DFT results

r2SCAN with HSE06 band edges predicts that a Mg substitutional on Na in NaErO2 (sodium erbium oxide) (space group C2/c) (4e site, x = 0, y = 0.82, z = 0.25, in the growth limit that most favours the defect) (remark: further charges may be stable) has a defect formation enthalpy with the Fermi energy at midgap of -0.28 eV.
r2SCAN with HSE06 band edges predicts that H at an interstitial site in Y6SeO12 (space group R-3) (assuming phase equilibrium with the bulk decomposition products) has a defect formation enthalpy with the Fermi energy at midgap of 1.03 eV.
r2SCAN with HSE06 band edges predicts that antisite In on the Zn sublattice in Cu2ZnIn2S5 (copper zinc indium sulfide) (space group Cm) (at the chemical potential limit most favorable to the defect) has a defect formation enthalpy with the Fermi energy at midgap of 0.09 eV.
r2SCAN with HSE06 band edges gives a vanadium substitutional on Cu in AgCuHgGeS4 (space group I-4) (at the chemical potential limit most favorable to the defect) (remark: further charges may be stable) a defect formation enthalpy with the Fermi energy at midgap of 1.01 eV.
r2SCAN with HSE06 band edges gives a missing La atom in LaZnPO (space group P4/nmm) (at the chemical potential limit most favorable to the defect) a defect formation enthalpy with the Fermi energy at midgap of 4.23 eV.
r2SCAN with HSE06 band edges gives I on O's site in DyBi2O4I (space group P4/mmm) (in the growth that favours it most) a defect formation enthalpy with the Fermi energy at midgap of 4.63 eV.
r2SCAN+rVV10 with HSE06 band edges predicts that an O substitutional on Br in CuHgSeBr (space group Pmma) (2e (0.25, 0, 0.49), μi from equilibrium with the host's decomposition phases) (remark: further charges may be stable) has a defect formation enthalpy with the Fermi energy at midgap of 1.30 eV.
r2SCAN with HSE06 band edges predicts that Co on Mg's site in Mg3Nb2O8 (space group Cmce) (site 8e at 0.25 0.13 0.25, in the growth that favours it most) has a defect formation enthalpy with the Fermi energy at midgap of 0.33 eV.
r2SCAN with HSE06 band edges gives Zn at an interstitial site in B-Ta2O5 (space group C2/c) (at the chemical potential limit most favorable to the defect) (remark: further charges may be stable) a defect formation enthalpy with the Fermi energy at midgap of -1.60 eV.
r2SCAN+rVV10 with HSE06 band edges predicts that interstitial Ba in Ba2ZrS4 (space group I4/mmm) (in the growth that favours it most) (remark: further charges may be stable; The perfect crystal gains by a distortion that a defect or a carrier set off in another calculation, so it is probably unstable at 0 K, and these numbers are for the undistorted form) has a defect formation enthalpy with the Fermi energy at midgap of -0.21 eV.
r2SCAN+rVV10 with HSE06 band edges predicts that a N substitutional on Te in CuZn2AlTe4 (copper zinc aluminum telluride) (space group I-42m) (at the chemical potential limit most favorable to the defect) has a defect formation enthalpy with the Fermi energy at midgap of 2.83 eV.
r2SCAN with HSE06 band edges predicts that antisite Al on the Ga sublattice in chalcopyrite GaAlP2 (at the chemical potential limit most favorable to the defect) has a defect formation enthalpy with the Fermi energy at midgap of -0.02 eV.